Q: What does RPBE on rescaled r2SCAN geometries give for an extra F atom in amorphous Ru70Ta30 (in one cell, at the most stable site, with nearby atoms Ta 2.22, Ta 2.28, Ta 2.29, Ta 2.29, Ru 2.41 Å away, without zero-point energy) (remark: not checked against measurements; a most stable site has a host atom moved to another place, and a lower one may have been missed; a learned potential made the glass)?
A: The solution energy per atom at the energetically most favourable site, relative to F₂(g) is -1.48 eV.

Q: What does PBEsol ΔSCF on r2SCAN+rVV10 geometries give for a C atom (bonded to 3 H and Si; one of 2 alike) of intact adsorbed SiMe2Cl2 on bare TiN(100) (coverage 0.86 per nm²) (remark: its lab check passed, but had no case like this; partly dissociated, with a bond stretched by over 18%; at best metastable, as a reacted form is lower)?
A: The EB(C 1s) (EF = 0, calibrated to one experimental line) is 284.95 eV.

Task: estimate the B2GP-PLYP-D3(BJ)//ωB97X-D3(BJ) result for gaseous Fe(acac)3⁺ (triplet, cation of: tris(acetylacetonato)iron) (remark: a ground state's spin is unsure).
Answer: electronic energy of the septet relative to the triplet 0.15 eV

Q: What does r²SCAN give for O diffusion along the coincidence interface of Cu(111) with N-terminated wurtzite AlN(000-1) (near-coincidence 13:9 cell, rotated through 13.9°, AlN layer under -2.2% and -2.2% in-plane strain) (remark: this method missed its lab check; an idealized interface; some host atoms leave their sites in the lowest form; the cell's two interfaces act on each other across the thin layer)?
A: The energy change on segregation from the lowest-energy site in bulk Cu (negative if energetically favourable) is -0.96 eV.

Q: What does harmonic transition-state theory on optB88-vdW//rev-vdW-DF2 give for the CH₂C(C)CH₂* → CH₂C(C)CH* + H* step on Al-terminated D0₂₃-ZrAl₃(110) (remark: the same calculation in rev-vdW-DF2 missed its lab check on barriers)?
A: The log10 of the forward rate coefficient in s⁻¹ at 200 °C is -0.2, the log10 of the forward rate coefficient in s⁻¹ at 300 °C is 2.1, the log10 of the forward rate coefficient in s⁻¹ at 400 °C is 3.8 and the log₁₀(k_−1/s⁻¹), reverse step, per site with θ = 1 for each reacting adsorbate, T = 300 °C is 1.9.

Task: estimate the PBEsol ΔSCF on r2SCAN+rVV10 geometries result for a Hf atom (in Cl2Hf; bonded to 2 Cl, and to 3 O of the surface) of the adsorbed product of the step O-H* + O-HfCl3* → (O)2HfCl2* + HCl (earlier: HfCl4 binds at O-H and loses Cl as HCl) on α-Al₂O₃ (0001) (hydroxylated, bridging OH: 15.3 nm⁻²) (surface coverage 0.73 nm⁻²) (remark: not checked against measurements; the product may have lower forms; less sure for a transition metal in a compound).
Answer: Hf 4f7/2 XPS peak shift in binding energy, referenced to Hf with 4 bonded Cl neighbours in HfCl₄ vapour -3.56 eV

Q: What does RPBE//rev-vdW-DF2 give for the reaction Cu(hfac)2(g) + 5 H2(g) + 8 O2(g) → Cu(s) + 10 CO2(g) + 12 HF(g) (hfac: hexafluoroacetylacetonate) (remark: this method missed its lab check, putting depositions too far uphill)?
A: The reaction energy without zero-point or thermal corrections is -41.23 eV, the Gibbs free energy of reaction at 200 °C and 1 bar partial pressure of each gas is -46.55 eV, the Gibbs free energy of reaction at 300 °C and 1 bar partial pressure of each gas is -47.77 eV and the Gibbs free energy of reaction at 400 °C and 1 bar partial pressure of each gas is -48.99 eV.

Task: estimate the r2SCAN+rVV10//rev-vdW-DF2 result for Ir(EtCp)(cod) adsorbed on Ir(211) precovered with 7.7 NH per nm² (1.82 nm² cell, cod: 1,5-cyclooctadiene) (remark: the same calculation in rev-vdW-DF2 missed its lab check on clean surfaces; an adsorbed state may be short-lived).
Answer: binding energy to the surface (negative if bound) -1.34 eV